First-principles data

We ran vdW-DF3-opt2 on HfRe (Pm-3m) (on the lattice of TiRe) and found that its density of states within about 0.2 eV of the Fermi level is 0.534 states/eV per atom and its mean Fermi velocity is 9.202 10⁵ m/s.
When Cd2InTlF4Cl2 (I4mm) (at 4 gigapascals) is calculated with GW (G0W0 from HSE06), the calculated band gap is 4.00 eV.
When Mo2BC (Amm2) is calculated with HSE06, the volume is 9.9 Å³ per atom.
When SnLa2BaO6 (R3) is calculated with LMBJ, the calculated band gap is 4.78 eV.
When AuScTe2 (R-3m) is calculated with r2SCAN, the volume is 32.8 Å³ per atom.
We ran PET-OMAD-S (machine-learned potential) on Sn5C (P-6m2) and found that its volume is 27.7 Å³ per atom.
We ran r2SCAN on Al3Nb (P4/mmm) (remark: without LO-TO splitting) and found that its top optical phonon is 308 cm⁻¹.
When Sn2Cu2Ni (P-6m2) is calculated with PBEsol, the energy of formation is -0.13 eV per atom.